orthorhombic Mg5In in No. 65, neutral In-on-Mg antisite defect (site 3 of 3), In-rich environment, 36 atoms per supercell; r2SCAN; E_form: -0.4 eV